{"compound": "RhBiSb", "space_group": "P2₁/c", "method": "DFT-r2SCAN", "Q_LSP (−ε′/ε″) at 1550 nm": 0.00, "reflectance at 1550 nm [%]": 57, "reflectance difference between polarizations at 1550 nm [points]": 6}